Calculated properties

[r2SCAN meta-GGA] Hg2SiF6 (P3m1, No. 156): E_form = -2.45 eV atom⁻¹
[a learned potential, harmonic, on a structure that the potential relaxed and DFT didn't] RbTe4 (P21/c): frequency of the softest zone-centre optic mode with a machine-learning interatomic potential (negative when imaginary) = 22 cm^-1, maximum phonon frequency at Γ from a machine-learned interatomic potential (no NAC) = 171 cm^-1, lowest cell-doubling zone-boundary phonon frequency (MLIP, imaginary modes shown as negative) = 15 cm^-1, phonon ω_max (MLIP) = 172 cm^-1, average vibrational frequency calculated with a machine-learned force field = 83 cm^-1, MLIP ratio of the top to the bottom of the first phonon gap (1 if gapless) = 1.06
[r2SCAN, at 300 K with vibrations] CaErGa (Pnma): mean atomic volume at room temperature (r²SCAN, lattice vibrations included) = 27.23 A^3/atom
[r2SCAN meta-GGA] silicon diselenide (SiSe2) (R3, No. 146): magnetic moment = 0.00 μ_B/atom